Simulation summary

Al_Hf in the TiN(001)–m-HfO2(010)–TiN(001) capacitor stack (in m-HfO2, 5.7 Å from the outermost atomic plane of the electrode at interface 1, coordinated by 6 O, 9.4×10¹³ cm⁻²) was studied in LAK (remark: one site in one model; includes another atom's leaving its site; includes a wider rearrangement of the stack; not checked against measurements), where its E^f with the electron chemical potential at the electrode Fermi level, referred to elemental fcc Al and hcp Hf equals 0.12 eV.